compound  symmetry  method  formation energy [eV atom⁻¹]  observed
CaHfO3  Imma  r2SCAN  -3.6  CaHfO3 (Pnma): formation enthalpy -433 kcal/mol (298 K)
PdZrP  P6̄2m, No. 189  r2SCAN  -1.1  -
pyrochlore lutetium titanate  Fd3̄m, No. 227  r2SCAN  -3.6  -
La2Pd2Pb  P4/mbm  r2SCAN  -0.9  -